Computed values

Calculations on a thin film exposing the (010) face of GaAlN₂ (slab thickness of about 8 Å) with DFT-LDA yield an IP of 5.05 eV. Calculations on a Re_Bi center in trirutile MgBi₂O₆ (substitution level 1/8) with PET-OMat-S (machine-learned potential) yield a substitutional energy of -3.91 eV. With SevenNet-l3i5 (machine-learned potential), we obtain for Ba4HfZrO8 [Cmmm] a formation energy of -3.11 eV atom⁻¹. Calculations on an AgSn₄Se₅(1 0 0) slab [I4/m] (film thickness 9.2 Å) with r2SCAN+D3(BJ)+SOC yield a work function φ of 4.65 eV. Calculations on an Ag_Pd center in PdAl₂ [Fm3̄m] (substitution level 1/8) with DFT (PBEsol) yield a substitutional energy of 1.65 eV. Calculations on AlInGa4SeS5 [Cm] with HSE06+D3 yield a mixing energy relative to In₂Ga₄SeS₅ and Al₂Ga₄SeS₅ in the Cm structure of -1.240 meV atom⁻¹. Calculations on Y₃NiGa₃Si₂ [P6̄2m] with PET-OMat-S (machine-learned potential) yield a formation energy of -0.72 eV atom⁻¹. Calculations on a neutral Hᵢ center in SrSc₂TiO₆ [Pmn2₁] (40-atom simulation cell) with DFT (PBEsol) yield a net spin magnetic moment per cell of 1 μ_B and a maximum site-projected spin moment of 0.481 μ_B. With DFT (PBEsol), we obtain for HfZr2Cu [P4/mmm] (remark: without LO-TO splitting) a highest optical phonon frequency at Γ of 181 cm-1. Calculations on a neutral V_Hf center (site 2 of 2) in Hf₃Ti₂N₅ [I4/mmm] (50-atom simulation cell) with DFT (PBEsol) yield a DOS near E_F (about ±0.4 eV) of 0.356 states/eV per atom. Calculations on a free-standing 2D crystal of GaAlS₃ [Cmc2₁] (thickness of 2 layers) with rVV10 yield a hole effective mass (harmonic mean over directions) of 1.735 m0. With r2SCAN meta-GGA, we obtain for a neutral V_Al center (site 5 of 5) in Ni₂Al₉ [P2₁/c] (44-atom simulation cell, Al-rich chemical potentials) a defect formation enthalpy ΔH_f of 1.09 eV.